- Ag2PdSn (space group Pmn21), (100) surface, 9.4 Å film: DFT (PBEsol) (remark: doubtful) density of states within about 0.2 eV of the Fermi energy 0.406 states/eV per atom
- rutile-type iridium(IV) oxide(100), 4.5 Å film: DFT-LDA density of states within about 0.2 eV of the Fermi energy 0.914 states/eV per atom
- Ni<sub>2</sub>V, (001)-oriented film, about 8 Å thick, with Pt for the outermost Ni: DFT-LDA density of states within about 0.2 eV of the Fermi energy 1.071 states/eV per atom
- CrCo2Al (space group Fm-3m): optB86b-vdW density of states within about 0.2 eV of the Fermi energy 0.987 states/eV per atom, mean Fermi velocity ⟨v<sub>F</sub>⟩ 1.244 10⁵ m/s, near-E<sub>F</sub> spin polarization 99.57 %, maximum local spin moment 1.496 Bohr magnetons
- CuZrSiAs(100) (space group P4/nmm), 3.7 Å film: DFT-LDA density of states within about 0.2 eV of the Fermi energy 0.578 states/eV per atom
- WMoSi4, (100) film, about 8 Å thick ({001} on the underlying tetragonal axes), with Al for the outermost Si: RPBE density of states within about 0.2 eV of the Fermi energy 0.768 states/eV per atom
- AgIn, (100) film, about 7 Å thick (on the ordered crystal's own axes), with Al for the outermost In: rev-vdW-DF2 (remark: doubtful) density of states within about 0.2 eV of the Fermi energy 0.373 states/eV per atom
- C54 titanium disilicide(010), 10.2 Å film: DFT (PBEsol) density of states within about 0.2 eV of the Fermi energy 0.567 states/eV per atom
- FeSe (iron monoselenide) (space group P4/nmm), two-dimensional crystal, 3 layers: RPBE (remark: doubtful) density of states within about 0.2 eV of the Fermi energy 0.746 states/eV per atom
- Ni<sub>5</sub>Pd(100) (space group C2/m), 3.8 Å film: DFT (PBEsol) density of states within about 0.2 eV of the Fermi energy 1.769 states/eV per atom, near-E<sub>F</sub> spin polarization -79.66 %, maximum local spin moment 0.851 Bohr magnetons
- delta-WN (space group P-6m2), (11-20) surface, 7.1 Å film: DFT-LDA density of states within about 0.2 eV of the Fermi energy 0.646 states/eV per atom
- HfZrN2 (space group P-6m2): optB88-vdW density of states within about 0.2 eV of the Fermi energy 0.256 states/eV per atom